Computed values

When an O atom (bonded to 2 Ga and 1 Zn; 3.10 Å from the defect) at an O vacancy with one H 3.9 Å away (charge -1; as H on metal; the missing O was bonded to 2 Ga and 2 Zn; the metals nearest to the vacant site are Ga at 1.4 Å, Ga at 1.7 Å, Ga at 2.1 Å, Ga at 3.0 Å and Ga at 3.6 Å) in amorphous ternary oxide containing gallium and zinc in a mole ratio of 5 to 1 is calculated with HSE06 on r2SCAN geometries (remark: such values missed their lab check; a learned potential made the glass; metals trap two of the electrons), the quadrupole coupling C_Q of ¹⁷O is 6.04 MHz.

We ran LAK on r2SCAN geometries on an O atom (bonded to 4 Zn; 3.08 Å from the defect) at interstitial H (charge -1; as a hydroxyl; nearest metals Zn at 2.4 Å, Zn at 2.7 Å, Zn at 2.7 Å, In at 2.8 Å and In at 2.9 Å) in amorphous ternary oxide containing indium and zinc in a mole ratio of 2 to 1 (remark: such values missed their lab check; a learned potential made the glass; it may ionize in a larger cell; metals trap two of the electrons, and in HSE06 such forms are almost never as stable as charge +1; includes a lasting rearrangement of the glass) and found that its quadrupole coupling C_Q of ¹⁷O is -2.38 MHz.

When an O atom (neighbours Ga at 1.88 Å (which has 5 O), Zn at 1.97 Å (4 O), Zn at 1.98 Å (3 O), Zn at 1.98 Å (3 O); 2.61 Å from the defect) at an O vacancy (charge 0; the missing O was bonded to 1 Ga and 2 Zn; nearest metals Ga at 1.5 Å, Zn at 1.5 Å, Zn at 2.1 Å, Ga at 3.2 Å and Zn at 3.4 Å) in amorphous Ga-Zn oxide (Ga:Zn = 1:2) is calculated with HSE06 on r2SCAN geometries (remark: such values missed their lab check; a learned potential made the glass), the quadrupole coupling C_Q of ¹⁷O is 3.15 MHz and the field-gradient asymmetry η is 0.53.

When an O atom (bonded to 1 In and 2 Ga; 3.93 Å from the defect) at an O vacancy holding two H (charge 0; as two H on metals; the missing O was bonded to 1 In and 2 Ga; nearest metals Ga at 1.6 Å, Ga at 2.1 Å, In at 2.4 Å, Ga at 3.2 Å and Ga at 3.6 Å) in amorphous In-Ga oxide (In:Ga = 1:5) is calculated with LAK on r2SCAN geometries (remark: such values missed their lab check; a learned potential made the glass), the quadrupole coupling C_Q of ¹⁷O is 4.89 MHz.

When an O atom (bonded to 3 Ga; 2.95 Å from the defect) at interstitial H (charge -1; as a hydroxyl; nearest metals In at 2.4 Å, Ga at 2.6 Å, In at 2.8 Å, Ga at 3.1 Å and Ga at 3.3 Å) in amorphous ternary oxide containing indium and gallium in a mole ratio of 1 to 1 is calculated with DFT-r2SCAN (remark: such values missed their lab check; a learned potential made the glass; metals trap two of the electrons, and in HSE06 such forms are almost never as stable as charge +1; the sign means little, as η is near 1), the quadrupole coupling C_Q of ¹⁷O is 3.81 MHz and the field-gradient asymmetry η is 0.98.

When an O atom (bonded to 2 In, 1 Ga and 1 Zn; 3.25 Å from the defect) at an O vacancy holding one H (charge +1; as H on metal; the missing O was bonded to 2 In and 2 Zn; nearest metals Zn at 1.7 Å, Zn at 1.8 Å, In at 2.5 Å, In at 2.7 Å and Zn at 3.6 Å) in amorphous In-Ga-Zn oxide (In:Ga:Zn = 3:1:1) is calculated with LAK on r2SCAN geometries (remark: such values missed their lab check; a learned potential made the glass), the quadrupole coupling C_Q of ¹⁷O is 2.55 MHz.

We ran LAK on r2SCAN geometries on an O atom (bonded to 4 In; 3.78 Å from the defect) at an O vacancy holding one H (charge -1; as H on metal; the missing O was bonded to 1 In, 1 Ga and 1 Zn; nearest metals In at 1.7 Å, Ga at 1.8 Å, Ga at 2.7 Å, Ga at 3.1 Å and In at 3.7 Å) in amorphous In-Ga-Zn oxide (In:Ga:Zn = 3:2:1) (remark: such values missed their lab check; a learned potential made the glass; metals trap two of the electrons, and in HSE06 such forms are almost never as stable as charge +1; includes a lasting rearrangement of the glass; the sign means little, as η is near 1) and found that its quadrupole coupling C_Q of ¹⁷O is -2.58 MHz.

We ran HSE06 on r2SCAN geometries on an O atom (bonded to 2 In and 1 Ga; to 3 In and 1 Ga without the defect; 1.74 Å from the defect) at interstitial H (charge +1; as a hydroxyl; nearest metals Ga at 2.2 Å, Ga at 2.5 Å, In at 2.7 Å, In at 2.8 Å and Ga at 2.8 Å) in amorphous ternary oxide containing indium and gallium in a mole ratio of 2 to 1 (remark: such values missed their lab check; a learned potential made the glass) and found that its quadrupole coupling C_Q of ¹⁷O is 4.15 MHz.

When an O atom (bonded to 2 In and 3 Zn; 2.84 Å from the defect) at an O vacancy (charge +2; the missing O was bonded to 2 In and 2 Zn; nearest metals In at 2.4 Å, Zn at 2.5 Å, Zn at 2.7 Å, In at 2.8 Å and Zn at 2.9 Å) in amorphous ternary oxide containing indium and zinc in a mole ratio of 1 to 2 is calculated with HSE06 on r2SCAN geometries (remark: such values missed their lab check; a learned potential made the glass; includes a lasting rearrangement of the glass), the quadrupole coupling C_Q of ¹⁷O is 3.34 MHz.

We ran LAK on r2SCAN geometries on an O atom (of a hydroxyl; neighbours Ga at 2.07 Å (which has 5 O), In at 2.12 Å (4 O); H at 0.979 Å; 0.98 Å from the defect) at interstitial H (charge +1; as a hydroxyl; nearest metals Ga at 2.5 Å, In at 2.6 Å, In at 2.7 Å, Ga at 2.9 Å and Zn at 3.0 Å) in amorphous oxide with a metal composition of In:Ga:Zn = 1:1:2 (remark: such values missed their lab check; a learned potential made the glass; the sign means little, as η is near 1) and found that its quadrupole coupling C_Q of ¹⁷O is -6.05 MHz and its field-gradient asymmetry η is 0.82.

When an O atom (bonded to 2 In, 1 Ga and 1 Zn at 1.94 to 2.42 Å) in amorphous oxide with a metal composition of In:Ga:Zn = 2:1:3 (defect-free quenched configuration #4) is calculated with HSE06 on r2SCAN geometries (remark: such values missed their lab check; a learned potential made the glass), the quadrupole coupling C_Q of ¹⁷O is 2.17 MHz.

When an O atom (bonded to 3 Ga; 3.14 Å from the defect) at interstitial H (charge -1; as a hydroxyl; nearest metals In at 2.6 Å, Ga at 2.8 Å, In at 2.9 Å, Ga at 3.0 Å and In at 3.1 Å) in amorphous In-Ga-Zn oxide (In:Ga:Zn = 2:3:1) is calculated with LAK on r2SCAN geometries (remark: such values missed their lab check; a learned potential made the glass; metals trap two of the electrons, and in HSE06 such forms are almost never as stable as charge +1; includes a lasting rearrangement of the glass), the quadrupole coupling C_Q of ¹⁷O is 4.26 MHz.

When an O atom (bonded to 4 In; 3.79 Å from the defect) at an O vacancy (charge 0; the missing O was bonded to 3 In and 1 Ga; nearest metals Ga at 1.7 Å, In at 1.9 Å, In at 2.4 Å, In at 2.9 Å and In at 3.5 Å) in amorphous oxide with a metal composition of In:Ga:Zn = 10:1:1 is calculated with LAK on r2SCAN geometries (remark: such values missed their lab check; a learned potential made the glass), the quadrupole coupling C_Q of ¹⁷O is 3.06 MHz.

When an O atom (bonded to 4 Zn; 2.97 Å from the defect) (the higher in coupling of 2 such) at an O vacancy holding one H (charge +1; as H on metal; the missing O was bonded to 4 Zn; nearest metals Zn at 1.9 Å, Zn at 2.0 Å, Zn at 2.0 Å, Zn at 2.6 Å and In at 3.0 Å) in amorphous ternary oxide containing indium and zinc in a mole ratio of 1 to 5 is calculated with LAK on r2SCAN geometries (remark: such values missed their lab check; a learned potential made the glass), the quadrupole coupling C_Q of ¹⁷O is 1.25 MHz.

We ran DFT-r2SCAN on an O atom (bonded to 3 Ga; 2.37 Å from the defect) at interstitial H (charge -1; as H on metal; nearest metals Ga at 1.5 Å, Ga at 2.5 Å, Ga at 2.8 Å, Ga at 3.0 Å and Ga at 3.1 Å) in amorphous ternary oxide containing gallium and zinc in a mole ratio of 2 to 1 (remark: such values missed their lab check; a learned potential made the glass; usually not the lowest form at this charge) and found that its quadrupole coupling C_Q of ¹⁷O is 5.51 MHz and its field-gradient asymmetry η is 0.39.

We ran LAK on r2SCAN geometries on an O atom (neighbours Ga at 1.88 Å (which has 4 O), Ga at 1.90 Å (4 O), Ga at 1.91 Å (4 O); 2.08 Å from the defect) at an O vacancy (charge +2; the missing O was bonded to 3 Ga; nearest metals Ga at 2.0 Å, Ga at 2.1 Å, Ga at 2.2 Å, In at 3.2 Å and Ga at 3.7 Å) in amorphous In-Ga oxide (In:Ga = 1:2) (remark: such values missed their lab check; a learned potential made the glass; includes a lasting rearrangement of the glass) and found that its quadrupole coupling C_Q of ¹⁷O is 6.56 MHz and its field-gradient asymmetry η is 0.27.